First-principles data

Calculations on the reaction SiH2* → SiH* + H* (decomposition of an adsorbed fragment; the group's H moves to a surface Ge atom that is two bonds from its site) bridging the two atoms of one dimer (Ge and Ge) on otherwise clean Ge(001)-2×1 with an in-plane strain of +1.5% (2.64 nm² supercell) with r2SCAN+rVV10 yield a TS distance between the H and Ge atoms that become bonded of 1.72 angstrom, a d(Si–H) at the TS (bond cleaved) of 2.11 angstrom and a lower bound on the size of the imaginary frequency along the reaction coordinate at the TS of 816 cm^-1.

With r2SCAN+rVV10, we obtain for the reaction C(CH3)3* → H* + CH2C(CH3)2(g) (β-hydride elimination; the group's β H atom goes to a surface Ge atom that is two bonds from its site) at the two atoms of one dimer (Ge-C(CH3)3 and Ge-H) on Ge monolayer on Si(001)-(2×1), bare except at the reaction site (2.36 nm² supercell) a TS distance between the H and Ge atoms that become bonded of 1.62 angstrom, a d(C–H) at the TS (bond cleaved) of 1.88 angstrom, a transition-state interatomic distance of the Ge–C bond broken in the reaction, smaller of two values of 2.34 angstrom, a transition-state interatomic distance of the Ge–C bond broken in the reaction, larger of two values of 3.06 angstrom and a lower bound on the size of the imaginary frequency along the reaction coordinate at the TS of 579 cm^-1.